Simulation summary

crystal & space group & system & method & result \\
\hline
Ge2Hf & C2/c & antimony substitutional on germanium (8-fold site), 1-in-20 replacement & r2SCAN & lattice parameter along the a axis 3.821 Å; lattice parameter b 15.04 Å; lattice parameter c 3.776 Å; mean dopant-site bond length (CN = 8) 2.860 Å; atomic volume change ΔΩ/Ω0 1.648 % \\
Al2As3Ga(100) slab & Pmn21 & 10.0 Å thick & r²SCAN+SOC & calculated direct gap Eg,dir 1.445 eV \\